{"formula": "Ag₃NbS₃Te", "sg": "R3m, no. 160", "xc": "PET-MAD-S 1.6 (machine-learned potential)", "bulk modulus B0 [GPa]": 19}
{"formula": "FePt₅Zn₄", "sg": "P4/mmm, no. 123", "xc": "rVV10", "bulk modulus B0 [GPa]": 171}
{"formula": "KVN₂", "sg": "Fd-3m, no. 227", "xc": "SG4", "bulk modulus B0 [GPa]": 109}
{"formula": "Mg3Al2O6", "sg": "R3m", "xc": "r²SCAN", "bulk modulus B0 [GPa]": 168}
{"formula": "YPd₂Mg₃", "sg": "P6/mmm, no. 191", "xc": "GGA-PBEsol", "bulk modulus B0 [GPa]": 76}
{"formula": "CdHg₅S₂Te₄", "sg": "P3m1, no. 156", "xc": "SG4", "bulk modulus B0 [GPa]": 44}
{"formula": "TaTi5Pt2", "sg": "P-4m2", "xc": "EAM (force field)", "bulk modulus B0 [GPa]": 141}
{"formula": "Pb₂ZrO₆", "sg": "P-3m1, no. 164", "xc": "MACE-MPA-0 (machine-learned potential)", "bulk modulus B0 [GPa]": 86}